Calculated properties

Calculations on W substituting for V (site 1 of 3) in TiTa2V3C3 (space group P3m1) (1 in 12) with WC (remark: doubtful: it includes the strain energy of another functional's geometry) yield a ΔE_sub of 0.29 eV.
With PET-OMAD-S (machine-learned potential), we obtain for Cu substituting for Mo (10-fold site) in MoAl4 (space group Cm) (1 in 6) a ΔE_sub of 1.33 eV.
With HSE, we obtain for a Sc-on-Ca substitution in tetragonal BaCaTe4 (space group P4/nbm) (1 in 8) (remark: doubtful: it includes the strain energy of another functional's geometry) a ΔE_sub of 1.26 eV.
With SOGGA, we obtain for a S-on-As substitution (site 3 of 3) in orthorhombic In4Ga4As3Sb5 (space group Pmm2) (1 in 6) (remark: doubtful) a ΔE_sub of -0.14 eV.
With MACE-MPA-0 (machine-learned potential), we obtain for a Si-on-In substitution (next to 2 N) in orthorhombic In4N3As (space group Pmm2) (1 in 16) a ΔE_sub of -0.86 eV.
Calculations on a Hg-on-In substitution in cubic elpasolite Cs2KInCl6 (1 in 4) with r²SCAN yield a ΔE_sub of 4.31 eV.
With r²SCAN+SOC, we obtain for a Sn-on-Ge substitution (site 1 of 2) in tetragonal Si4CGe3 (space group P-4m2) (1 in 12) (remark: doubtful: it includes the strain energy of another functional's geometry) a ΔE_sub of 1.11 eV.
Calculations on a Pb-on-In substitution in tetragonal LaAuZn2In (space group I-4m2) (1 in 5) with GGA-PBEsol yield a ΔE_sub of 0.27 eV.
Calculations on a Si-on-P substitution in orthorhombic Ga6N3P2As (space group C222) (1 in 4) with AM05 (remark: doubtful: it includes the strain energy of another functional's geometry) yield a ΔE_sub of 2.08 eV.
Calculations on an Au-on-Ru substitution (next to 7 Al, 6 Ru and 1 Ta) in monoclinic TaRu6Al5 (space group C2/m) (1 in 18) with GGA-PBEsol yield a ΔE_sub of -0.10 eV.
With HSE, we obtain for a Sb-on-Se substitution in tetragonal Al4C2SSe (space group I-4) (1 in 8) a ΔE_sub of 3.87 eV.
Calculations on a C-on-Se substitution (site 2 of 3) in wurtz-stannite Cu2CdSiSe4 (1 in 16) with r²SCAN yield a ΔE_sub of 3.53 eV.